According to HSE03, Pd2Tl3 [P-3m1] has a calculated bandgap energy of 0.00 eV.
At the DFT-r2SCAN level, antiperovskite Mg3NBi (at 5 GPa) shows a V/N of 16.0 Å3/atom.
According to r2SCAN0, rhombohedral LaAlO3 [R-3c] (+1.5% shear strain between [1-100] and [11-20]) has a calculated minimum direct energy gap of 6.282 eV. When unstrained LaAlO3 (perovskite, R-3c) is measured, the band gap is 5.6 eV.
At the DFT-r2SCAN level, NaSnIrH6 [P3m1] shows a V/N of 11.4 Å3/atom.
At the CAM-B3LYP level, copper aluminum oxide (CuAlO2) [R-3m] shows a calculated bandgap energy of 5.84 eV.
At the DFT-PBEsol level, Y2PtAg [Fm-3m] shows a bulk modulus B of 99 GPa.
According to DFT-PBEsol, Co5Pd [P-3m1] (at 10 GPa) has a net magnetic moment μ of 1.41 Bohr magnetons per atom.
According to LC-ωPBE, Al5P4Sb [I-4m2] has a calculated bandgap energy of 5.53 eV.